Task: estimate the r²SCAN result for a complex of substitutional B on the Si site and substitutional B on the Si site (BSi–BSi) in 4H-carborundum (space group P6<sub>3</sub>mc) (4H polytype, charge 0, on the Si site with 4 C at 1.89 to 1.90 Å, atom: C with 1 B at 1.60 Å and 2 Si at 1.90 to 1.91 Å, 1.6 Å from the defect).
Answer: Bader charge of C (ground state) -1.91 e

Q: What does HSE06 on r2SCAN geometries give for an O atom (bonded to 1 In and 3 Zn; 3.91 Å from the defect) at interstitial H (charge -1; as H on metal; nearest metals Zn at 1.8 Å, Zn at 1.9 Å, In at 2.1 Å, Zn at 2.9 Å and Zn at 3.0 Å) in amorphous InZnO_x (In/Zn = 1/3) (remark: such values missed their lab check; a learned potential made the glass; usually not the lowest form at this charge)?
A: The quadrupole coupling C_Q of ¹⁷O is 3.68 MHz.

Task: estimate the transition-state theory on rev-vdW-DF2//r2SCAN+rVV10 result for N,N-dimethylaniline adsorbed on clean W(110) (1.13 nm² cell, gas at 10 Pa) (remark: this method missed its lab check on desorption).
Answer: log10 of the equilibrium fractional coverage by the intact molecule, ignoring reactions (250 °C) 0.0

Task: estimate the RPBE on rescaled rev-vdW-DF2 geometries result for Zr in place of one Si atom in the top plane of the Si-terminated NiSi2(111) surface (remark: the same calculation in rev-vdW-DF2 missed its lab check on pure metals).
Answer: substitution energy (Zr taken from solid Zr, Si returned to solid Si) 0.25 eV and segregation energy (from the like site 4.6 Å deep, negative if this site is favored) 0.11 eV